{"formula": "tetragonal HfO₂ (P42/nmc)", "case": "ε_xx = ε_yy = +2% referred to the polar phase's (011) plane, this phase's own lowest-energy orientation", "xc": "DFT (PBEsol)", "remark": "the same calculation in r2SCAN+rVV10 missed its lab check; the tetragonal cell is distorted, and is tetragonal only on average", "energy relative to the polar orthorhombic Pca2_1 film [meV per formula unit]": 67.9}
{"formula": "gas-phase dissociation Hf(OMe)4(CO)⁺ → Hf(OMe)3(CO) + OCH3⁺ (rearranged)", "xc": "ωB97M-V//ωB97X-D3(BJ)", "remark": "not checked against measurements", "D(0 K) [eV]": 3.00}